Simulation summary

DFT-PBEsol gives tetragonal GdAuAl₃ (I4mm, tetragonal) an enthalpy of formation of -0.62 eV/atom.

GFN1-xTB (tight binding) predicts that In6As3SbP2 (P31m) (-3% uniaxial strain along [0001], other dimensions held) has an E(ε) − E(0) of 8.179 meV per atom and a uniaxial stress (+ tensile, − compressive) of -3.091 GPa.

SevenNet-0 (machine-learned potential) gives tetragonal HfWO₄ (P4/mmm, tetragonal) (remark: without LO-TO splitting) a highest-frequency Γ mode without LO–TO splitting of 566 cm^-1.

As measured, Bi2Sn2O7 (phase not stated) has an optical gap of 2.75 eV (Tauc plot, hydrothermal powder, UV-vis diffuse reflectance). HSE06@PBE gives pyrochlore Bi2Sn2O7 (Fd-3m) a computed band gap E_g of 3.84 eV.

DFT-r2SCAN predicts that trigonal MnPt₂Ni₉ (P3̄m1, trigonal) has a net magnetic moment μ of 0.94 μB/atom.

RPBE gives hexagonal ordered Na₀.₅Li₀.₅S (P6₃/mmc, hexagonal) a m_e* of 0.42 mₑ.

DFT-PBE gives YLuO3 (R3c) a m_e* of 0.45 mₑ.

Experiment gives ZnSe (F-43m) a band gap of 2.7 eV (p-type). GW (G0W0@PBE) gives zinc-blende ZnSe (F4̄3m, cubic) a computed minimum direct energy gap of 2.625 eV.

DFT-PBE gives monoclinic ordered GeS₀.₅Te₀.₅ (Pm, monoclinic) a volume per atom of 26.5 A^3/atom.

GFN1-xTB (tight binding) gives rhombohedral ordered In₀.₂Ga₀.₆Al₀.₂As (R3m, rhombohedral) a volume per atom of 23.8 A^3/atom.

DFT-r2SCAN gives Ga3AlN4 (Pm) a m_e* of 0.22 mₑ.

PET-MAD-S 1.6 (machine-learned potential) predicts that trigonal GaAl₂Cl₉ (P3̄m1, trigonal) has an enthalpy of formation of -1.30 eV/atom.

DFT-PBE predicts that orthorhombic Pb₂InPO₆ (Pmm2, orthorhombic) has a m_e* of 0.29 mₑ.

DFT (LDA) predicts that hexagonal Ti₄AlC₂As (P6̄m2, hexagonal) (under uniaxial strain of +3% in the [11̄00] direction) has a N(E) within ~0.2 eV of E_F of 0.519 states/eV per atom.

PET-MAD-S 1.6 (machine-learned potential) predicts that SrCd2As2 (P-3m1) (-2.4% biaxial strain in the (0001) plane) has a softest optical mode frequency at q = 0 (negative if unstable) of 64.93 cm^-1.

PET-MAD-S 1.6 (machine-learned potential) gives orthorhombic W₂Mo (Cmme, orthorhombic) (+3.6% (001) biaxial strain, out-of-plane dimension fixed) an E(ε) − E(0) of 62.06 meV per atom and a ⟨σ_∥⟩ (tension positive) of 16.66 GPa.